r2SCAN+rVV10 run on Zr2AsTe2 (space group R-3m, No. 166) finished: number of electrons in occupied 5s states per Te atom = 1.8, centre of gravity of the occupied Te 5s states with respect to the Fermi energy = -11.08 eV, number of electrons in occupied 5p states per Te atom = 4.3, centre of gravity of the occupied Te 5p states with respect to the Fermi energy = -2.65 eV
r2SCAN+U run on EuWF6 (space group C2/m, No. 12) finished: number of electrons in occupied 2p states per F atom = 5.6, centre of gravity of the occupied F 2p states with respect to the Fermi energy = -6.43 eV
r2SCAN run on fluoro-tremolite Ca2Mg5Si8O22F2 finished: number of electrons in occupied 3p states per Si atom = 0.9, mean energy of the filled silicon 3p states measured from the valence band edge = -4.52 eV, number of electrons in occupied 2p states per O atom = 5.3, mean energy of the filled oxygen 2p states measured from the valence band edge = -2.64 eV, number of electrons in occupied 2p states per F atom = 5.8, mean energy of the filled fluorine 2p states measured from the valence band edge = -3.38 eV
r2SCAN+rVV10 run on C8H5NOS2 (space group Pna2_1, No. 33) finished: number of electrons in occupied 2p states per N atom = 3.6, mean energy of the filled nitrogen 2p states measured from the valence band edge = -3.69 eV, number of electrons in occupied 3p states per S atom = 3.8, mean energy of the filled sulfur 3p states measured from the valence band edge = -3.47 eV
r2SCAN+rVV10 run on Sr8Bi4OF2 (space group I4/mmm, No. 139) finished: number of electrons in occupied 6s states per Bi atom = 1.8, mean energy of the filled bismuth 6s states measured from the valence band edge = -9.79 eV, number of electrons in occupied 6p states per Bi atom = 5.0, mean energy of the filled bismuth 6p states measured from the valence band edge = -1.21 eV, number of electrons in occupied 2p states per O atom = 5.4, mean energy of the filled oxygen 2p states measured from the valence band edge = -3.23 eV
r2SCAN+rVV10 run on CuCrTe4 (space group P2/m, No. 10) finished: number of electrons in occupied 3d states per Cu atom = 9.7, centre of gravity of the occupied Cu 3d states with respect to the Fermi energy = -3.65 eV, number of electrons in occupied 3d states per Cr atom = 4.9, centre of gravity of the occupied Cr 3d states with respect to the Fermi energy = -2.53 eV, number of electrons in occupied 5s states per Te atom = 1.9, centre of gravity of the occupied Te 5s states with respect to the Fermi energy = -11.68 eV
r2SCAN run on Ti2PdCu (space group I4/mmm, No. 139) finished: number of electrons in occupied 3d states per Ti atom = 2.9, centre of gravity of the occupied Ti 3d states with respect to the Fermi energy = -1.68 eV, number of electrons in occupied 4d states per Pd atom = 9.2, centre of gravity of the occupied Pd 4d states with respect to the Fermi energy = -3.91 eV, number of electrons in occupied 3d states per Cu atom = 9.7, centre of gravity of the occupied Cu 3d states with respect to the Fermi energy = -3.33 eV
r2SCAN+U run on Cs4MoF7 (space group C2/m, No. 12) finished: number of electrons in occupied 5p states per Cs atom = 5.9, mean energy of the filled cesium 5p states measured from the valence band edge = -6.98 eV, number of electrons in occupied 4d states per Mo atom = 3.9, mean energy of the filled molybdenum 4d states measured from the valence band edge = -2.53 eV, number of electrons in occupied 2p states per F atom = 5.7, mean energy of the filled fluorine 2p states measured from the valence band edge = -3.32 eV
r2SCAN run on La5Co2Al3 (space group Cmcm, No. 63) finished: number of electrons in occupied 5d states per La atom = 2.3, centre of gravity of the occupied La 5d states with respect to the Fermi energy = -1.66 eV, number of electrons in occupied 4f states per La atom = 0.2, centre of gravity of the occupied La 4f states with respect to the Fermi energy = -1.13 eV, number of electrons in occupied 3d states per Co atom = 8.0, centre of gravity of the occupied Co 3d states with respect to the Fermi energy = -1.53 eV
r2SCAN run on Cr13Mn3 (space group Amm2, No. 38) finished: number of electrons in occupied 3d states per Cr atom = 5.0, centre of gravity of the occupied Cr 3d states with respect to the Fermi energy = -2.78 eV, number of electrons in occupied 3d states per Mn atom = 5.6, centre of gravity of the occupied Mn 3d states with respect to the Fermi energy = -3.58 eV
r2SCAN run on La8Zn2Si (space group C2/m, No. 12) finished: number of electrons in occupied 5d states per La atom = 2.4, centre of gravity of the occupied La 5d states with respect to the Fermi energy = -1.23 eV, number of electrons in occupied 4f states per La atom = 0.1, centre of gravity of the occupied La 4f states with respect to the Fermi energy = -0.83 eV, number of electrons in occupied 3d states per Zn atom = 9.9, centre of gravity of the occupied Zn 3d states with respect to the Fermi energy = -7.08 eV
r2SCAN run on Ti6WRh5 (space group Cmmm) finished: number of electrons in occupied 3d states per Ti atom = 2.8, centre of gravity of the occupied Ti 3d states with respect to the Fermi energy = -2.74 eV, number of electrons in occupied 5d states per W atom = 5.3, centre of gravity of the occupied W 5d states with respect to the Fermi energy = -2.26 eV, number of electrons in occupied 4d states per Rh atom = 8.3, centre of gravity of the occupied Rh 4d states with respect to the Fermi energy = -3.65 eV
r2SCAN+rVV10 run on LaYBi (space group I4/mmm) finished: number of electrons in occupied 5d states per La atom = 2.5, centre of gravity of the occupied La 5d states with respect to the Fermi energy = -1.51 eV, number of electrons in occupied 4f states per La atom = 0.2, centre of gravity of the occupied La 4f states with respect to the Fermi energy = -1.08 eV, number of electrons in occupied 4d states per Y atom = 2.0, centre of gravity of the occupied Y 4d states with respect to the Fermi energy = -1.87 eV
r2SCAN+U run on NdCoB5O10 (space group P2_1/c, No. 14) finished: number of electrons in occupied 5d states per Nd atom = 1.1, mean energy of the filled neodymium 5d states measured from the valence band edge = -3.44 eV, number of electrons in occupied 3d states per Co atom = 7.2, mean energy of the filled cobalt 3d states measured from the valence band edge = -2.38 eV, number of electrons in occupied 2p states per B atom = 1.1, mean energy of the filled boron 2p states measured from the valence band edge = -5.78 eV
r2SCAN run on thorium disilicide (ThSi2) (space group I4_1/amd, No. 141) finished: number of electrons in occupied 6d states per Th atom = 2.8, centre of gravity of the occupied Th 6d states with respect to the Fermi energy = -3.13 eV, number of electrons in occupied 5f states per Th atom = 0.6, centre of gravity of the occupied Th 5f states with respect to the Fermi energy = -1.42 eV, number of electrons in occupied 3p states per Si atom = 2.7, centre of gravity of the occupied Si 3p states with respect to the Fermi energy = -4.03 eV
r2SCAN+rVV10 run on Sc2TeSe2 (space group Immm, No. 71) finished: number of electrons in occupied 3d states per Sc atom = 1.7, number of electrons in occupied 5s states per Te atom = 1.7, mean energy of the filled tellurium 5s states measured from the valence band edge = -10.58 eV, number of electrons in occupied 5p states per Te atom = 4.7, mean energy of the filled tellurium 5p states measured from the valence band edge = -1.99 eV, number of electrons in occupied 4p states per Se atom = 4.7
r2SCAN+U run on orthorhombic Ruddlesden–Popper La4310 (space group Cmce, No. 64) finished: number of electrons in occupied 5d states per La atom = 1.1, centre of gravity of the occupied La 5d states with respect to the Fermi energy = -3.43 eV, number of electrons in occupied 4f states per La atom = 0.2, centre of gravity of the occupied La 4f states with respect to the Fermi energy = -2.56 eV, number of electrons in occupied 3d states per Ni atom = 8.1, centre of gravity of the occupied Ni 3d states with respect to the Fermi energy = -3.80 eV
r2SCAN run on Sr2Ru5B4 (space group Fmmm, No. 69) finished: number of electrons in occupied 4d states per Ru atom = 7.3, centre of gravity of the occupied Ru 4d states with respect to the Fermi energy = -2.45 eV, number of electrons in occupied 2p states per B atom = 2.4, centre of gravity of the occupied B 2p states with respect to the Fermi energy = -3.38 eV
r2SCAN+rVV10 run on C4H18Cl2CuN10O2 (space group P-1, No. 2) finished: number of electrons in occupied 3d states per Cu atom = 9.3, mean energy of the filled copper 3d states measured from the valence band edge = -2.56 eV, number of electrons in occupied 2p states per C atom = 1.7, mean energy of the filled carbon 2p states measured from the valence band edge = -7.15 eV, number of electrons in occupied 2p states per O atom = 5.0, mean energy of the filled oxygen 2p states measured from the valence band edge = -5.05 eV
r2SCAN run on In2Ga7Sn (space group Cmmm, No. 65) finished: number of electrons in occupied 4p states per Ga atom = 1.9, centre of gravity of the occupied Ga 4p states with respect to the Fermi energy = -3.97 eV, number of electrons in occupied 5s states per Sn atom = 1.4, centre of gravity of the occupied Sn 5s states with respect to the Fermi energy = -6.62 eV, number of electrons in occupied 5p states per Sn atom = 2.3, centre of gravity of the occupied Sn 5p states with respect to the Fermi energy = -3.49 eV
r2SCAN run on BaNd2O4 (space group Pnma, No. 62) finished: number of electrons in occupied 5p states per Ba atom = 5.9, mean energy of the filled barium 5p states measured from the valence band edge = -10.81 eV, number of electrons in occupied 5d states per Nd atom = 1.3, mean energy of the filled neodymium 5d states measured from the valence band edge = -1.74 eV, number of electrons in occupied 2p states per O atom = 5.0, mean energy of the filled oxygen 2p states measured from the valence band edge = -1.16 eV
r2SCAN+rVV10 run on C8H8Br2O2 (space group P2_1/c, No. 14) finished: number of electrons in occupied 4p states per Br atom = 5.0, mean energy of the filled bromine 4p states measured from the valence band edge = -2.93 eV
r2SCAN run on La2CoCu (space group Amm2, No. 38) finished: number of electrons in occupied 3d states per Cu atom = 9.7, centre of gravity of the occupied Cu 3d states with respect to the Fermi energy = -3.30 eV
r2SCAN run on NaPtPb2 (space group Cmcm) finished: number of electrons in occupied 5d states per Pt atom = 9.1, centre of gravity of the occupied Pt 5d states with respect to the Fermi energy = -2.91 eV, number of electrons in occupied 6s states per Pb atom = 1.7, centre of gravity of the occupied Pb 6s states with respect to the Fermi energy = -8.42 eV, number of electrons in occupied 6p states per Pb atom = 2.5, centre of gravity of the occupied Pb 6p states with respect to the Fermi energy = -2.71 eV
r2SCAN run on LaNi2Zn9 (space group I4_1/amd, No. 141) finished: number of electrons in occupied 5d states per La atom = 3.1, centre of gravity of the occupied La 5d states with respect to the Fermi energy = -2.23 eV, number of electrons in occupied 4f states per La atom = 0.2, centre of gravity of the occupied La 4f states with respect to the Fermi energy = -1.46 eV, number of electrons in occupied 3d states per Ni atom = 9.1, centre of gravity of the occupied Ni 3d states with respect to the Fermi energy = -1.67 eV
r2SCAN run on copper thiophosphate (Cu3PS4) (space group P-43m, No. 215) finished: number of electrons in occupied 3d states per Cu atom = 9.7, centre of gravity of the occupied Cu 3d states with respect to the Fermi energy = -2.42 eV, number of electrons in occupied 3p states per P atom = 2.8, number of electrons in occupied 3p states per S atom = 4.7, centre of gravity of the occupied S 3p states with respect to the Fermi energy = -4.73 eV
r2SCAN run on Gd3Al4CmO12 (space group Pm) finished: number of electrons in occupied 5d states per Gd atom = 1.2, mean energy of the filled gadolinium 5d states measured from the valence band edge = -3.40 eV, number of electrons in occupied 4f states per Gd atom = 7.1, mean energy of the filled gadolinium 4f states measured from the valence band edge = -3.14 eV, number of electrons in occupied 3p states per Al atom = 0.7, mean energy of the filled aluminum 3p states measured from the valence band edge = -4.60 eV
r2SCAN run on Y2Mo4Al3C3 i-MAX phase finished: number of electrons in occupied 4d states per Y atom = 2.2, centre of gravity of the occupied Y 4d states with respect to the Fermi energy = -2.66 eV, number of electrons in occupied 4d states per Mo atom = 5.1, centre of gravity of the occupied Mo 4d states with respect to the Fermi energy = -3.08 eV, number of electrons in occupied 3p states per Al atom = 2.3, centre of gravity of the occupied Al 3p states with respect to the Fermi energy = -2.96 eV
r2SCAN run on Mn2Rh3Ga (space group Cmmm, No. 65) finished: number of electrons in occupied 3d states per Mn atom = 5.5, centre of gravity of the occupied Mn 3d states with respect to the Fermi energy = -2.71 eV, number of electrons in occupied 4d states per Rh atom = 8.4, centre of gravity of the occupied Rh 4d states with respect to the Fermi energy = -2.60 eV, number of electrons in occupied 4s states per Ga atom = 1.1, centre of gravity of the occupied Ga 4s states with respect to the Fermi energy = -7.31 eV
r2SCAN run on La8IrGe2 (space group C2/m, No. 12) finished: number of electrons in occupied 5d states per La atom = 2.1, centre of gravity of the occupied La 5d states with respect to the Fermi energy = -1.43 eV, number of electrons in occupied 4f states per La atom = 0.1, centre of gravity of the occupied La 4f states with respect to the Fermi energy = -1.31 eV, number of electrons in occupied 5d states per Ir atom = 7.9, centre of gravity of the occupied Ir 5d states with respect to the Fermi energy = -2.85 eV
r2SCAN run on Pd12AgAl3 (space group P4/mmm, No. 123) finished: number of electrons in occupied 4d states per Pd atom = 9.3, centre of gravity of the occupied Pd 4d states with respect to the Fermi energy = -2.73 eV, number of electrons in occupied 4d states per Ag atom = 9.8, centre of gravity of the occupied Ag 4d states with respect to the Fermi energy = -4.49 eV, number of electrons in occupied 3p states per Al atom = 1.9, centre of gravity of the occupied Al 3p states with respect to the Fermi energy = -3.94 eV
r2SCAN+rVV10 run on Mg(NO3)2·6H2O (space group P21/c) finished: number of electrons in occupied 2p states per N atom = 1.8, mean energy of the filled nitrogen 2p states measured from the valence band edge = -7.66 eV, number of electrons in occupied 1s states per H atom = 0.4, mean energy of the filled hydrogen 1s states measured from the valence band edge = -6.83 eV, number of electrons in occupied 2p states per O atom = 4.8, mean energy of the filled oxygen 2p states measured from the valence band edge = -3.25 eV